1. β-MoGe2 (space group I4/mmm), Bi substituting for Ge, 1 in 18: MS2 D(E) averaged from about 0.4 eV below to about 0.4 eV above E_F 0.259 states/eV per atom
2. trigonal Rh3Si2 (space group P-3m1, No. 164), Fe-on-Rh substitution (12-fold site), 1 of 18 replaced: PET-OMat-S (machine-learned potential) substitutional energy 1.2 eV
3. orthorhombic ordered Sn0.75Ge0.25O2 (space group Cmmm, No. 65): rigid-ion Morse (force field) atomic volume 11 Å³ per atom
4. trigonal MnZnS2(11-20) slab (space group P3m1, No. 156), 7.7 Å slab: DFT-LDA (remark: not the ground state) electron affinity (EA) 4.3 eV